First-principles data

RPBE ΔSCF on r²SCAN+rVV10 geometries gives a Ta atom (bonded to 5 Cl, and to 2 Ni and Si of the surface) of intact adsorbed TaCl5 on bare NiSi(010), in the setting Pnma, whose b is the shortest axis (coverage 0.89 per nm²) (remark: not checked against measurements; the thin slab distorts; the surface is metastable, as it has a lower form; at best metastable, as a reacted form is lower; less sure for a transition metal in a compound) a Ta 4f7/2 binding energy shift relative to Ta bonded to 5 Cl in gas-phase TaCl5, with the work function of the adsorbate-free surface added of -4.07 eV.
r2SCAN predicts that an In atom (with a share of the trapped electrons; neighbours O at 2.16, 2.18 and 2.22 Å; nearest metal In at 2.90 Å; 2.62 Å from the defect) at interstitial H (charge -1; as a hydroxyl; nearest metals In at 2.4 Å, In at 2.5 Å, In at 2.5 Å, In at 2.6 Å and In at 3.1 Å) in amorphous In-Ga-Zn oxide (In:Ga:Zn = 10:1:1) (remark: such values missed their lab check, which had only other elements; a learned potential made the glass; it may ionize in a larger cell; metals trap two of the electrons, and in HSE06 such forms are almost never as stable as charge +1; includes a lasting rearrangement of the glass) has a nuclear quadrupole interaction constant C_Q(¹¹⁵In) of -214 MHz and an electric-field-gradient (EFG) asymmetry η of 0.83.
RPBE//rev-vdW-DF2 gives the reaction CH3C(CH2)CH2* + O* → tmm* + OH* on Mo(111) (tmm: trimethylenemethane) (remark: not checked against measurements) an energy change of the surface reaction, each species adsorbed on its own of 0.01 eV.
HSE06 ΔSCF on r²SCAN geometries gives interstitial N next to interstitial N in wurtzite AlN in P63mc (charge 0, atom: N with 4 Al at 1.79 to 1.97 Å, 2.4 Å from the defect) (remark: such values missed their lab check) a ΔEB(N 1s) relative to the perfect crystal of -0.53 eV.
HSE06 predicts that F on O's site next to Mg on In's site in bixbyite In2O3 in Ia-3 (in its lowest form at each charge) (remark: the supercell may bias an open shell's anisotropy; not checked against measurements) has a lowest diagonal component of the elastic dipole tensor in its principal axes, for charge state +1 and a Fermi level at the valence band edge (positive if it swells the crystal) of -2.3 eV, an intermediate principal value of the elastic dipole tensor (positive = expansive) for charge state +1, Fermi level at the VBM of -2.1 eV and a highest elastic dipole principal value for the defect with charge +1, Fermi level at the top of the valence band (expansion positive) of -0.4 eV.
r²SCAN + SOC + Boltzmann transport with a constant mean free path predicts that Y5Ge3 in P63/mcm, No. 193 (r2SCAN structure) (remark: the same calculation in r2SCAN missed its lab check) has an apparent carrier concentration from the magnitude of the mean Hall coefficient at 295 K of 0.396 ×10²² cm⁻³ and a μ_Hall/ℓ (T = 295 K, MFP ℓ in nm) of 3.63 cm²/Vs.
PBEsol gives vacancy-mediated gold diffusion on the tantalum sublattice in tantalum metal in Im-3m, No. 229 (path: the lowest for long-range travel) (remark: this method missed its lab check) a pressure derivative of the migration barrier, dE_m/dP of 1.9 Å^3, a minimum ∂Em/∂ε_biax over orientations, (110) plane, tensile strain positive of -52 meV/%, a rate of change of the diffusion barrier with equibiaxial tensile strain in the (110) plane, highest value over orientations of 6 meV/% and a slope of the hopping barrier versus tensile strain for uniaxial loading along [100] of -6 meV/%.
PBEsol predicts that t-Hf0.5Zr0.5O2:Ga (P42/nmc) with 6.25% Ga on the cation sublattice and 1.56% charge-compensating V_O on the O sublattice (clamped to the polar phase's (001) plane at -3% biaxial strain, in its own lowest orientation, one quasi-random Hf15Zr15Ga2O63 cell) (remark: not checked against measurements) has an ε∞ (mean) of 5.29.
rev-vdW-DF2 predicts that H2O adsorbate on Mo3Si(110), Si-terminated has a ΔZPE_ads of 0.09 eV, a net QTAIM charge on the adsorbate of 0.00 e, a ΔΦ_ads at an area of 1.35 nm² per adsorbate of -0.36 eV and a highest adsorbate normal-mode frequency (harmonic approximation) of 3634 cm^-1.
HSE06 predicts that the Vac_{O} defect in monoclinic zirconium oxide (on the O site with 4 Zr neighbours at a mean 2.21 Å, net spin 1 μB at charge +1 and 0 μB at charge 0, in a metastable form at charge +1) (remark: the host also self-traps holes; such energies were too low in their lab check) has a vertical optical emission energy, defect to valence band, charge 0 before capture of 2.79 eV and a vertical valence-band-to-defect transition energy, initial charge +1 of 4.58 eV.
HSE06 ΔSCF on r²SCAN geometries gives a Zn atom (neighbours O at 1.91, 1.93 and 2.08 Å; H at 1.61 Å; nearest metal Zn at 2.83 Å; 1.61 Å from the defect) at interstitial H (charge -1; as H on metal; nearest metals Zn at 1.6 Å, Zn at 1.7 Å, Ga at 3.0 Å, In at 3.1 Å and Zn at 3.1 Å) in reduced-density amorphous InGaZnO4 (ρ = 5.24 g cm⁻³) (remark: not checked against measurements; a learned potential made the glass; usually not the lowest form at this charge; includes a lasting rearrangement of the glass; without the cell's charged background, about 0.2 eV higher per unit of positive charge) a Zn 2p core-level shift (CLS) from the mean Zn binding energy in the pristine film of -0.47 eV.
transition-state theory on HSE06-D3(BJ)//r²SCAN+rVV10 with a CCSD(T) cluster correction gives the reaction AsH3(g) + Cl* → AsH2* + HCl(g) (exchange with a surface group; the two bonds swap partners) at a surface Ge atom next to Si on Cl-saturated Si(001)-(2×1) surface (2.36 nm² cell) (remark: not checked against measurements) a log10(r/s⁻¹) per free site from the gas at 1 Torr and 400 °C of -3.7, a log10(r/s⁻¹) per free site from the gas at 1 Torr and 600 °C of -2.2, a log10(r/s⁻¹) per free site from the gas at 1 Torr and 800 °C of -1.2 and a log10(r/s⁻¹) per free site from the gas at 1 Torr and 1000 °C of -0.5.
HSE06 on r²SCAN+rVV10 geometries predicts that polar orthorhombic (Pca21) Hf0.5Zr0.5O2 with Ge on 6.25% of the cation sites ((001) film at -1% biaxial strain, one quasi-random Hf15Zr15Ge2O64 cell, uniform polarization reversal with the polar and spacer layers swapping roles) (remark: not checked against measurements) has an energy barrier for polarization reversal of 33.9 meV per formula unit.
HSE06 predicts that Sc3RuC4 in C2/m, No. 12 (r2SCAN structure, axes b < c < a) has an average Fermi velocity of 4.87 ×10⁵ m/s.
RPBE//rev-vdW-DF2 gives the reaction Al3Sc(s) + AlH3(N(CH3)3)(g) → Al4C3(s) + ScN(s) + 6 H2(g) (remark: this method missed its lab check, putting depositions too far uphill) an electronic contribution to the reaction energy of -0.95 eV, a reaction free energy at 200 °C with each gas at 1 bar of -4.55 eV, a reaction free energy at 300 °C with each gas at 1 bar of -5.07 eV and a reaction free energy at 400 °C with each gas at 1 bar of -5.62 eV.
RPBE on r²SCAN geometries predicts that the Si knock-on in silicon carbide in P63mc, No. 186 (4H polytype, on one of the polytype's inequivalent sites, bonded to 4 C, 192-atom cell at 0 K, kicked along [0.83 -1 0.17 -0.06], 51° from pointing at a bonded neighbour, on a line that passes 0.6 Å from the C atom 3.6 Å ahead, one trajectory after a recoil of 51.4 eV) (remark: not checked against measurements) has a maximum potential energy along the trajectory relative to the perfect crystal of 38.69 eV.
DD-PBE0 predicts that self-trapped holes (a peroxide at charge +2) in amorphous In-Ga-Zn oxide (In:Ga:Zn = 4:1:1) (on atoms within a few Å of an O site at the top of the valence band, originally bonded to Zn at 1.92 Å, Zn at 1.92 Å, In at 2.04 Å, Fermi level at the conduction band minimum, against the perfect film) (remark: a learned potential made the glass; not checked against measurements, and a related check on crystals missed; one site in one model) has an energy of formation for charge state +2 of 3.19 eV.
r²SCAN+rVV10 gives the reaction [S]* + SiH(NMe2)3 → NMe2* + [S]SiH(NMe2)2* (SiH(NMe2)3 = tris(dimethylamino)silane) at a full inhibitor layer of butanethiol (bound by BuSH → C4H9* + S* + ½ H2; 2.7 per nm²) on clean W(110) (1.48 nm² cell) (remark: not checked against measurements) an adsorbed-product state energy with respect to the isolated reactants of 1.04 eV.
optB88-vdW//rev-vdW-DF2 predicts that Ru(CH2CHCHCH2)(PhEt) adsorbed on Ru(0001) precovered with 10.1 H per nm² (1.59 nm² cell, PhEt: ethylbenzene) (remark: the same calculation in rev-vdW-DF2 missed its lab check on clean surfaces; the search may have missed a lower arrangement of the layer) has an adsorption energy ΔE_ads (exothermic negative) of -2.75 eV and a shift in adsorption energy vs. the clean surface (positive if weaker) of 0.50 eV.
HSE06 ΔSCF predicts that a Sb atom (bonded to 4 Ga at 2.65 to 2.70 Å; 2.0 Å into the GaSb from the interface) in a stack of Al2O3/GaSb(001) stack (Ga-terminated substrate) (remark: atoms' shifts narrowly missed their lab check; one small model of the interface) has a Sb 3d binding energy shift relative to the average inside the GaSb layer of 0.17 eV.
ωB97X-D3(BJ) gives gaseous SbH2(tBu)⁺ (doublet, cation of: (tert-butyl)dihydridoantimony) a Hirshfeld partial charge on antimony of 0.60 e, a Hirshfeld charge on each terminal H atom bonded to the central Sb of 0.01 e, a Hirshfeld charge q(tBu) of 0.37 e, a Sb Hirshfeld spin population of 0.66, a Hirshfeld spin density on each terminal H of the central Sb atom of 0.03 and a Hirshfeld spin population on the tert-butyl ligand of 0.28.
ωB97M-V/C-PCM//B3LYP-D4 gives HF2⁻ attack on SiH(SiH3)2–Cl (molecular model of silicon after a halogen etch) in water with rupture of the Si–Cl bond (3 further explicit waters, etchant at 1 mol/L, associative path) (remark: this method missed its lab check; rough, as its top isn't a saddle) a Gibbs free energy barrier at 25 °C (largest rise from the reactants or any preceding minimum) of 32.7 kJ mol⁻¹ and a lg(k/s⁻¹) per bond from Eyring theory at 25 °C and c(etchant) = 1 mol/L of 7.1.
ωB97M(2)//PBE0-D3(BJ) gives the gas-phase reaction SbH2(tBu) → SbH + isobutane (remark: not checked against measurements) a ΔrH(298 K) of 68.1 kJ mol⁻¹.
r²SCAN+rVV10 gives a Cl atom (bonded to Ge of the surface) of reacted ClF3 (split into Cl (on Ge) and 3 × F (on Ge)) on pristine p(2×2)-reconstructed Ge(100) with buckled dimers (coverage 0.78 per nm²) (remark: other products may be lower) a r(Cl_ads–Ge_surf) of 2.17 Å and a height above the topmost non-hydrogen atom of the adsorbate-free surface of 1.6 Å.
r²SCAN-D4//ωB97X-D3(BJ) gives the gas-phase dissociative ionization e⁻ + Rh(hfac)(cod) → Rh(hfac)⁺ + cod + 2 e⁻ (cod: 1,5-cyclooctadiene, hfac: hexafluoroacetylacetonato) (remark: not checked against measurements) a thermodynamic threshold (T = 0 K) of 12.04 eV.
r²SCAN ΔSCF on r²SCAN+rVV10 geometries gives an O atom (in Cl2HMoO2; bonded to Mo) of reacted MoO2Cl2 (turned into Cl2HMoO2 (with H from the slab, on Si)) on hydrogen-passivated Si(110) surface with one H per outermost Si atom (coverage 0.80 per nm²) (remark: not checked against measurements; other products may be lower; less sure, as electrons probably drifted into a level that the hole pulls down) an O 1s binding energy shift relative to O bonded to Mo in gas-phase MoO2Cl2 of -2.53 eV and an electronic relaxation part of the oxygen 1s XPS shift, referenced to O attached to Mo in MoO2Cl2 vapour of -2.18 eV.
RPBE on r²SCAN geometries gives interstitially incorporated Pt in amorphous W2N (relaxed from the largest voids, mean over sites) (remark: the same calculation in r2SCAN missed its lab check; a learned potential made the glass; some hops end in hardly any well; single hops understate the barrier to diffusion) a lowest single-hop migration barrier of 2.19 eV and a solution energy at the transition state of the lowest-barrier hop (bulk Pt reference) of 2.39 eV.
LAK on r²SCAN geometries predicts that an O atom (bonded to 3 Ga; 3.93 Å from the defect) at interstitial H (charge -1; as a hydroxyl; nearest metals Zn at 2.5 Å, Ga at 2.5 Å, Ga at 2.6 Å, Ga at 2.8 Å and Ga at 3.2 Å) in amorphous In-Ga-Zn-O (In:Ga:Zn = 2:3:1) (remark: such values missed their lab check; a learned potential made the glass; metals trap two of the electrons, and in HSE06 such forms are almost never as stable as charge +1) has a ¹⁷O quadrupole coupling constant (C_Q) of 5.98 MHz.
ωB97M-V/SMD//B3LYP-D4 gives the second intermediate in the aqueous cleavage of the Si-O bond of Si(NH2)3-OSiH3 (a cluster model of silicon oxynitride) by water (helped by H3PO4) (3 further explicit waters, etchant at 1 mol/L, associative path; at this point: adduct) a bond order (Wiberg) of the Si–O linkage to the departing fragment of 0.62, a q_IAO(central Si) of 1.79 e and an IAO charge q(O) of the leaving atom of -1.03 e.
transition-state theory on optB88-vdW//r²SCAN+rVV10 gives the reaction Ru(dmpd)2 → C14H21Ru* + H* (by C-H scission; Ru(dmpd)2 = bis(2,4-dimethylpentadienyl)ruthenium) on amorphous WO3 with 4.1 OH per nm² (a model of tungsten's native oxide) (1.46 nm² cell, gas at 10 Pa) (remark: r2SCAN+rVV10 missed its lab check on sticking probabilities; a higher saddle may lie on the way; a structure isn't fully relaxed; an unconfirmed saddle; an upper limit; one patch of a glass that a learned potential made; the product can fall back, so it assumes a further step that takes 1 s; with estimated vibrations) a log10 of the net rate per site in s⁻¹ at 150 °C, for this reaction in the absence of competing ones of -18.6, a log10 of the net rate per site in s⁻¹ at 250 °C, for this reaction in the absence of competing ones of -17.2, a log10 of the net rate per site in s⁻¹ at 350 °C, for this reaction in the absence of competing ones of -16.6 and a log10 of the net rate per site in s⁻¹ at 450 °C, for this reaction in the absence of competing ones of -16.2.
RPBE//rev-vdW-DF2 gives H loss from SiH2I2* to give SiHI2* and H* on the Si-terminated (111) facet of CoSi2 already carrying 16.1 Si adatoms per nm² (1.12 nm² cell) (remark: the clean surface's value is doubtful; it binds differently on the clean surface) a transition-state energy relative to that on the clean surface, both referenced to the gas phase of 0.34 eV.
rev-vdW-DF2 gives the reaction CH3CHC* → CH2CHC* + H* on Si-terminated C49-TiSi2(021) (axes a < c < b) a C-H bond length in the transition state (breaking bond) of 1.62 Å, a ν_imag of the transition state (magnitude, slab frozen) of 884 cm^-1, a Bader charge on the adsorbate in the transition state (net) of -1.89 e and an E_ZPE(TS) − E_ZPE(IS) of -0.16 eV.